{"formula": "Cd2MgS3TeZn", "sg": "#6", "xc": "r²SCAN", "a [Å]": 6.770, "b [Å]": 4.190, "c [Å]": 7.181}
{"formula": "Ba2CaO9Zr3", "sg": "#38", "xc": "GGA-PBEsol", "electron effective mass [m0]": 0.59}
{"formula": "Br3Fe", "sg": "#148", "case": "2D sheet, 1L nanosheet", "xc": "GGA-PBE", "highest spin moment of any atom [μ_B]": 3.715}
{"formula": "NbS2Se2W", "sg": "#187", "xc": "r2SCAN+rVV10", "remark": "doubtful: it includes the strain energy of another functional's geometry", "enthalpy of formation [eV/atom]": -0.94}
{"formula": "C3N3NbTa5", "sg": "#38", "xc": "r²SCAN", "electronic density of states near the Fermi level (within about 0.4 eV) [states/eV per atom]": 0.310}
{"formula": "GaSb-I", "case": "In_Ga, substitution level 1/16", "xc": "SevenNet-l3i5+D3(BJ) (machine-learned potential)", "substitution energy E_sub [eV]": 0.16}
{"formula": "B2CLuNi2", "sg": "#139", "case": "N_B, 10% N doping", "xc": "GGA-PBE", "remark": "doubtful: the average over energy may be far from the value at the Fermi level itself, and can even change the other way", "electronic density of states near the Fermi level (within about 0.4 eV) [states/eV per atom]": 0.431}
{"formula": "BiGa2Sb", "sg": "#122", "case": "(110) surface plane, film 8.9 angstroms in thickness", "xc": "GGA-PBEsol", "conduction band minimum below the vacuum level [eV]": 4.06}
{"formula": "Bi2SbScTe6", "case": "Cd_Bi (site 2 of 2) in a sheet, substitution level 1/4", "xc": "WC", "remark": "doubtful", "work function [eV]": 5.14}
{"formula": "WMoTe4", "sg": "Pmmn", "case": "sheet, 2 layers", "xc": "rVV10", "conduction band minimum below the vacuum level [eV]": 3.93}
{"formula": "BrCs3I2", "sg": "#65", "case": "(100) surface plane, film 6.3 angstroms in thickness", "xc": "PBE0@PBE", "calculated smallest direct gap [eV]": 5.036}
{"formula": "GeO8SiZr2", "sg": "#44", "xc": "LDA", "enthalpy of formation [eV/atom]": -2.99}